With HSE06, we obtain for a two-dimensional (2D) nanosheet of MoSSe (remark: doubtful: the step to a band edge, which was taken from another method's bands, may not hold here) an electron work function of 5.1 eV. With PBE, we obtain for a sheet of WReS3Se (+3% uniaxial strain in its plane, at right angles to a shortest lattice vector) (remark: doubtful) an electron work function of 4.6 eV. Calculations on a two-dimensional (2D) nanosheet of IrO2 with PBEsol yield an electron work function of 6.3 eV. Calculations on a sheet of BiNbSe4 with PBEsol yield an electron work function of 5.5 eV. Calculations on a two-dimensional (2D) nanosheet of CNb2O2 (-1% biaxial strain in its plane) with PBE yield an electron work function of 5.8 eV. With WC, we obtain for a two-dimensional (2D) nanosheet of Mo2ReS5Se (-2% uniaxial strain along a shortest lattice vector) (remark: doubtful) an electron work function of 4.5 eV. With PBEsol, we obtain for a two-dimensional (2D) nanosheet of S2Ta (-0.8% biaxial strain in its plane) an electron work function of 5.9 eV. Calculations on a sheet of HfSeTe (on the lattice of VSeTe) with LDA (remark: doubtful) yield an electron work function of 5.0 eV. With PBEsol, we obtain for a two-dimensional (2D) nanosheet of GeSb2SeTe3 (+3% biaxial strain in its plane) (remark: doubtful) an electron work function of 5.2 eV. Calculations on a two-dimensional (2D) nanosheet of HfS2Se2Sn with r²SCAN yield an electron work function of 6.1 eV. Calculations on a two-dimensional (2D) nanosheet of MoNb2S8Sn (+0.8% uniaxial strain along a shortest lattice vector) with PBE yield an electron work function of 5.9 eV. With revPBE, we obtain for a two-dimensional (2D) nanosheet of Fe2OTe (remark: doubtful: the cells may differ in a second way, such as a distortion that only some of them made, so their differences needn't come from the stated change) an electron work function of 4.4 eV. Calculations on a two-dimensional (2D) nanosheet of S2Se2TiZr (+2% uniaxial strain in its plane, at right angles to a shortest lattice vector) with PBEsol yield an electron work function of 5.5 eV. Calculations on a sheet of MoReS4 (-1.5% biaxial strain in its plane) with PBE yield an electron work function of 4.4 eV. Calculations on a two-dimensional (2D) nanosheet of S2Se2SnZr with LDA yield an electron work function of 6.3 eV. With RPBE, we obtain for a two-dimensional (2D) nanosheet of ReSeTe (remark: doubtful) an electron work function of 3.5 eV.